DFT results

Task: estimate the r2SCAN result for O-site P in periclase (magnesium oxide) (total magnetic moment 0 μB for q = +5 and 1 μB for q = +4) (remark: it has rearranged away from the named sites; one charge is never the lowest (negative U); an unsure charge correction; such energies were too low in their lab check).
Answer: Eem for electron capture at q = +5 (vertical, if radiative) 2.46 eV and vertical photoionization energy for hole emission from charge state +5 3.23 eV

Q: What does ωB97X-D3(BJ) give for gaseous Si(NEt2)⁺ (singlet, cation of: (diethylamido)silicon)?
A: The net atomic charge of silicon in the Hirshfeld scheme is 0.58 e and the sum of Hirshfeld atomic charges over the diethylamido ligand is 0.42 e.

Task: estimate the r2SCAN-D4/SMD//B3LYP-D4 result for aqueous-phase scission of the silicon–germanium bond in Si(GeH3)(OH)2-GeH3 (a molecular model for SiGe) by the F⁻ ion (associative attack at 1 molar etchant, with 3 more water molecules included explicitly) (remark: this method missed its lab check; ωB97M-V's barriers for Ge and SiGe are far above those from measured etch rates).
Answer: Gibbs free energy of activation ΔG‡ at 25 °C for the greatest climb from the reactants or any previously reached minimum 40.8 kJ mol⁻¹ and lg(k/s⁻¹) per bond from Eyring theory at 25 °C and c(etchant) = 1 mol/L 5.6

Q: What does transition-state theory on ωB97M-V//r2SCAN+rVV10 give for the reaction O-H* + Ru(EtCp)2 → O-Ru(EtCp)* + EtCpH (Ru(EtCp)2 = bis(ethylcyclopentadienyl)ruthenium) at a full inhibitor layer of aniline (bound by aniline + OH* → C6H6N* + H2O; 4.5 per nm²), less one molecule per cell, on amorphous Al2O3 with 7.2 OH per nm² (1.11 nm² cell, gas at 10 Pa) (remark: not checked against measurements; a surface atom is drawn up, over an unknown barrier; crowded by its periodic images; from a constrained structure, not a true saddle; one patch of a glass that a learned potential made; the final products' energy is unknown; the slab has a lower form; with estimated vibrations)?
A: The log10 of the site-normalized net reaction rate in s⁻¹ at 150 °C, with competing channels neglected is -51.6, the log10 of the site-normalized net reaction rate in s⁻¹ at 250 °C, with competing channels neglected is -42.2 and the log10 of the site-normalized net reaction rate in s⁻¹ at 350 °C, with competing channels neglected is -35.8.

Task: estimate the HSE06 result for a substitutional C atom complexed with a substitutional Au atom in diamond cubic silicon (charge -1, spin 1, about C3v symmetry, nucleus: Si with 4 Si at 2.35 to 2.37 Å, 3.82 Å from the atom with the most spin, mean of 6 alike) (remark: the isotropic part lacks core polarization).
Answer: ²⁹Si a_iso -11.3 MHz and ²⁹Si dipolar hyperfine coupling T (A∥ = a_iso + 2T) -1.93 MHz

Task: estimate the optB88-vdW//rev-vdW-DF2 result for SiH3SiH2 adsorbed on Si-terminated CoSi2(111) precovered with 16.1 Si per nm² (1.12 nm² cell) (remark: the same calculation in rev-vdW-DF2 missed its lab check on clean surfaces; a bond is so stretched that an adsorbate may be little more than its pieces).
Answer: adsorption energy relative to that on the clean surface (positive = destabilized) 0.23 eV

Q: What does transition-state theory on rev-vdW-DF2//r2SCAN+rVV10 give for the reaction [CH3O3S]* + Ru(EtCp)2 → EtCp* + [CH3O3S]Ru(EtCp)* (Ru(EtCp)2 = bis(ethylcyclopentadienyl)ruthenium) at a full inhibitor layer of methanesulfonic acid (bound by MeSO3H → CH3SO3* + ½ H2; 5.7 per nm²), less one molecule per cell, on Ru(0001) (clean surface) (1.57 nm² surface unit cell, gas-phase pressure of 10 Pa) (remark: not checked against measurements; from a constrained structure, not a true saddle; with estimated vibrations)?
A: The base-10 logarithm of the unimolecular rate constant from the adsorbed state in s⁻¹ at 250 °C is -56.4.

Task: estimate the r2SCAN+rVV10 result for the reaction O-H* + AlMe2(OiPr) → O-AlMe(OiPr)* + CH4 (AlMe2(OiPr) = isopropoxodimethylaluminium) at a full inhibitor layer of acetic acid (bound by AcOH + OH* → C2H3O2* + H2O; 3.4 per nm²) on amorphous SiO2 with 4.1 OH per nm² (1.45 nm² cell) (remark: not checked against measurements; one patch of a glass that a learned potential made; the slab has a lower form).
Answer: ΔE_rxn (separated reactants → adsorbed products) -2.63 eV

Task: estimate the rev-vdW-DF2 result for Al(CH3CH(CH2)CH3)2(iPr-amd) adsorbed on Al-terminated θ-CuAl2(001) (iPr-amd: N,N'-diisopropylacetamidinate) (remark: this method missed its lab check).
Answer: chemisorption or physisorption energy (negative if bound) -1.12 eV and formation energy ΔEf with respect to solid aluminum and gaseous CH4, NH3 and H2 9.38 eV

Task: estimate the r2SCAN result for H at an interstitial site in amorphous In-Zn oxide (In:Zn = 2:1 at. ratio) (sample #6, 168 atoms) (remark: a learned potential made the glass; not checked against measurements; the RPA puts such levels lower in energy).
Answer: thermodynamic transition level (+1/-1) below EC (most favorable site per charge state, only hydride configurations at q = -1) -1.34 eV

Task: estimate the LAK on r2SCAN geometries result for a Zn atom (neighbours O at 1.97, 2.01, 2.01 and 2.05 Å; H at 1.76 Å; nearest metal Zn at 2.97 Å; 1.76 Å from the defect) at interstitial H (charge 0; as H on metal; nearest metals Zn at 1.8 Å, Zn at 2.4 Å, Zn at 2.4 Å, Zn at 2.7 Å and Zn at 3.1 Å) in amorphous In-Ga-Zn oxide (In:Ga:Zn = 1:1:2) (remark: a learned potential made the glass; this form is never the stable one in HSE06).
Answer: atomic s spin population ρs in the PAW sphere -0.014 electrons, p-orbital spin population in the atom's PAW sphere -0.003 electrons and d-orbital spin population in the atom's PAW sphere 0.081 electrons

Task: estimate the r2SCAN result for polar orthorhombic (Pca21) ZrO2 with Zn on 3.12% of the cation sites and compensating vacancies on 1.56% of the O sites ((111) film at +2% biaxial strain, one quasi-random Zr31ZnO63 cell) (remark: not checked against measurements).
Answer: calculated band-gap energy (counting any defect levels) 3.94 eV

Q: What does r2SCAN molecular dynamics give for one impact of a neutral 25 eV Cl atom on uncovered (-111) face of HfO2 in the monoclinic phase (incidence along the surface normal, impact parameter 0.80 Å with respect to O at 1.2 Å depth and 1.59 Å with respect to Hf at 1.2 Å depth, surface temperature 0 K, depth counted downward from the top host atom) (remark: one trajectory, not a mean)?
A: The depth of the incident particle at 31.2 fs is 0.39 Å, the depth of the incident particle at 40.4 fs is 0.76 Å, the depth of the incident particle at 90.2 fs is 0.63 Å, the depth of the incident particle at 116.6 fs is 0.08 Å, the depth of the incident particle at 140.2 fs is -0.49 Å and the depth of the incident particle at 203.8 fs is -1.06 Å.

Task: estimate the r2SCAN + Boltzmann transport with a constant relaxation time result for ZrBi2 [Pnnm, No. 58] (r2SCAN-relaxed structure, c < a < b) (remark: this method missed its lab check on Hall coefficients for a constant mean free path; without dispersion, so weakly bound layers or chains may lie too far apart; the mean Hall coefficient's sign depends on the scattering that is assumed; so anisotropic that a polycrystal's value can lie far from the mean).
Answer: ordinary low-field Hall coefficient RH for B ∥ a at 295 K (negative for electrons) -11.4 ×10⁻¹⁰ m³/C, low-field Hall coefficient R0 for H ∥ b at T = 295 K -22.6 ×10⁻¹⁰ m³/C, low-field ordinary Hall coefficient RH at 295 K for B ∥ c -33.9 ×10⁻¹⁰ m³/C and directional mean of the ordinary Hall coefficient for ωcτ ≪ 1 at 295 K (RH < 0 for electrons) -22.6 ×10⁻¹⁰ m³/C

Task: estimate the r2SCAN result for Yb-doped monoclinic HfO2 (P21/c) with Yb on 12.5% of cation sites and charge-compensating vacancies on 3.12% of O sites (cell and ions relaxed to zero stress, single Hf28Yb4O62 SQS cell).
Answer: average low-frequency dielectric constant at constant strain 16.8, smallest principal component of the clamped static dielectric tensor 14.4, intermediate principal value of the clamped static dielectric tensor 17.3 and highest principal component of the static clamped-strain permittivity 18.8

Q: What does PBEsol give for interstitial C at the coincidence interface of Si-terminated NiSi2(111) with Ti-terminated TiN(111) (1 solute per 0.88 nm², 7:12 surface unit cell match, twist angle 10.9°, TiN strain -2.8% and -2.8%) (remark: the same calculation in r2SCAN missed its lab check; an idealized interface, with no sites tried inside the TiN; the conductor would break within itself first)?
A: The ΔW_sep per solute atom (Rice-Wang), solute on the TiN fracture surface, negative for embrittlement is -0.90 eV.

Task: estimate the HSE06 result for Si-site Rh in zinc blende silicon carbide (ground-state structure at each charge state q) (remark: not checked against measurements).
Answer: V_rel (q = 0) 4.9 Å3, (dE_f/dε_∥)_min over orientations, (001) biaxial strain, tension positive, q = 0 -126 meV/%, upper bound over defect orientations of the formation energy change per unit tensile biaxial strain in the (001) plane, defect charge 0 -30 meV/%, strain sensitivity of the defect formation energy under [110] uniaxial tensile stress, signed minimum over orientations (q = 0) -67 meV/% and dE_f/dε for uniaxial stress ∥ [110] (ε > 0 in tension, q = 0, max. over orientations) -16 meV/%

Task: estimate the transition-state theory on optB88-vdW//r2SCAN+rVV10 result for tetrakis(dimethylamido)hafnium adsorbed on a full inhibitor layer of acetic acid (bound by AcOH → C2H3O* + O* + ½ H2; 3.9 per nm²) on bare Mo(110) (1.54 nm² cell) (remark: not checked against measurements; with estimated vibrations).
Answer: Arrhenius parameter Ea of molecular desorption at 250 °C 0.97 eV, base-10 logarithm of the rate constant for desorption of the intact molecule in s⁻¹ at 150 °C 7.6, base-10 logarithm of the rate constant for desorption of the intact molecule in s⁻¹ at 250 °C 9.8 and base-10 logarithm of the rate constant for desorption of the intact molecule in s⁻¹ at 350 °C 11.3

Q: What does HSE06 give for Y-doped polar orthorhombic (Pca2_1) Hf0.5Zr0.5O2 with Y on 6.25% of cation sites, compensating vacancies on 1.56% and uncompensated vacancies on 3.12% of the O sites (cell and ions relaxed to zero stress, single Hf15Zr15Y2O61 SQS cell) (remark: not checked against measurements)?
A: The Hill-averaged bulk modulus is 201 GPa and the modulus of rigidity (Hill average) is 99 GPa.

Q: What does HSE06 on r2SCAN geometries give for an O atom (bonded to 2 In, 1 Ga and 1 Zn; 2.69 Å from the defect) at an O vacancy holding one H (charge +1; as H on metal; the missing O was bonded to 2 In and 1 Ga; nearest metals Ga at 1.5 Å, In at 2.2 Å, In at 2.7 Å, Ga at 3.5 Å and Ga at 3.6 Å) in InGaZnO4 (amorphous, quench rate = 270 K/ps) (remark: such values missed their lab check; a learned potential made the glass)?
A: The C_Q (e²qQ/h) of ¹⁷O is 4.54 MHz.

Q: What does RPBE-D3//r2SCAN+rVV10 give for B2H6 adsorbate on a clean AlN(10-10) substrate (coverage 1.08 per nm², reacted: 1 of its B on 1 N, 1 of its B on 1 Al, rearranged, and in the adsorbate 1 B-H bond opened) (remark: not checked against measurements; other products may be lower)?
A: The energy of reactive adsorption from the gas phase, negative for exothermic adsorption is -2.30 eV.

Task: estimate the LAK on r2SCAN geometries result for a Zn atom (bonded to 4 O; 2.79 Å from the defect) at interstitial H (charge -1; as H on metal; nearest metals Zn at 1.7 Å, In at 1.9 Å, Zn at 2.8 Å, Zn at 2.9 Å and Zn at 3.2 Å) in amorphous 1:3:6 indium-gallium-zinc oxide (remark: such values missed their lab check; a learned potential made the glass; usually not the lowest form at this charge).
Answer: ⁶⁷Zn C_Q -19.0 MHz

Task: estimate the LDA result for wurtzite Al0.67Sc0.33N containing 8.33 at.% yttrium relative to total cations (cell and ions relaxed to zero stress, single Al28Sc16Y4N48 SQS cell) (remark: the same calculation in r2SCAN+rVV10 missed its lab check).
Answer: kt2 (electromechanical coupling) 27.1 %

Q: What does PBE0-D3(BJ)//ωB97X-D3(BJ) give for the gas-phase dissociative ionization e⁻ + CrF3 → CrF2⁺ + F + 2 e⁻ (remark: not checked against measurements)?
A: The thermochemical threshold at 0 K is 14.31 eV.